Calculated properties

A (11-20) slab of iron in P6/mmm (9.5 Å thick layer) was studied in r²SCAN, where its density of states within about 0.2 eV of the Fermi energy equals 0.860 states/eV per atom, its spin polarization near the Fermi level equals -66.91 % and its highest spin moment of any atom equals 2.980 Bohr magnetons.